intermetallic Mg₁₃Rh (C2/m); r2SCAN meta-GGA; states at the Fermi level per eV per atom of its element (Rh 4d): 0.29
ordered Cs₀.₅Rb₀.₅PbSb (P3m1); r2SCAN shifted to the HSE06 gap + SOC; refractive index at long wavelengths: 3.75; electronic permittivity: 14.1; refractive index at 589 nm: 3.65; birefringence at long wavelengths: 0.940; birefringence at 589 nm: 0.978; onset of direct absorption at 1 per μm: 0.38 eV